DFT results

PBEsol run on SrCaRu₂O₆ (P4/mmm, #123) finished: spin polarization around the Fermi energy = 9.01 %, modulus of rigidity (Hill average) = 72.14 GPa, modulus of elasticity (Hill average) = 191.8 GPa, elastic tensor component C11 = 332.6 GPa, elastic tensor component C12 = 130.1 GPa, elastic tensor component C13 = 112.5 GPa
PBEsol run on AlBN₂ (Cm, #8), +1.6% (100) biaxial strain finished: cell volume per atom = 9.2 Å^3/atom
optB88-vdW run on HfNb2N3 (P-3m1) finished: density of states within about 0.2 eV of the Fermi energy = 0.423 states/eV per atom
MACE-MPA-0 (machine-learned potential) run on LaYO3 (P3m1) finished: formation energy per atom = -3.60 eV atom⁻¹